Q: What does r2SCAN give for F diffusion along the Σ7 (321)[-111] symmetric tilt grain boundary in fcc Rh (remark: this method missed its lab check)?
A: The energy of the substitutional F above the most stable state of F there is 0.00 eV, the energy of the pair of substitutional F and a vacancy on Rh sites above the most stable state of F there is 0.40 eV and the energy of the interstitial F above the most stable state of F there is 0.67 eV.